Computed values

r2SCAN with semicore states predicts that an O atom (bonded to 2 Ga and 1 Zn at 1.93 to 1.97 Å) in amorphous InGaZnO4 (defect-free, quenched sample 4) (remark: such values missed their lab check; a learned potential made the glass) has a ¹⁷O C_Q of 5.39 MHz.